PBE predicts that orthorhombic Sn4La2NaKO12 in No. 25 (remark: doubtful: the cell and its end members may not have kept one structure) has a ΔE_mix vs. Amm2 KLaSn2O6 and Amm2 NaLaSn2O6 of 0.412 meV atom⁻¹.